First-principles data

Calculations on MgHg₂SSe₂ in Cmc2₁ with HISS yield a calculated smallest direct gap of 1.666 eV and a hole mass (harmonic mean over directions) of 0.352 m_e.

With PBEsol, we obtain for CaYC₄ in Cmmm (+1% uniaxial strain along [001]) (remark: without LO-TO splitting) a highest zone-center phonon frequency of 1773 cm-1.